DFT results

AgBi2S3Cl in P21/m by LDA (remark: doubtful: it includes the strain energy of another functional's geometry) -> energy of formation -0.6 eV/atom
ordered MnMo0.5W0.5PtNi in Fmmm by r²SCAN (remark: doubtful: it includes the strain energy of another functional's geometry) -> energy of formation -0.1 eV/atom